Computed values

hexagonal Eu3Ge5 (P-62m, #189) by r2SCAN+rVV10 → incompressibility 51 GPa
rhombohedral NiCeCl6 (R-3, #148) by r2SCAN+U → incompressibility 22 GPa
tetragonal Mg5O4Te (P4/nmm, #129) by r2SCAN+rVV10 → incompressibility 53 GPa
tetragonal In2Ag7Gd3 (I4/mmm, #139) by r²SCAN → incompressibility 82 GPa
triclinic Hg2LiRbBr6 (P1, #1) by r2SCAN+rVV10 → incompressibility 14 GPa
orthorhombic CuMg2 (Fddd, #70) by r²SCAN → incompressibility 62 GPa
YbGa2 (P63/mmc) by GGA-PBE → incompressibility 56 GPa
diamond-like BC5 (P3m1, #156) by GGA-PBE → incompressibility 376 GPa; vs experiment: BC5 (cubic, diamond-like): bulk modulus 335 GPa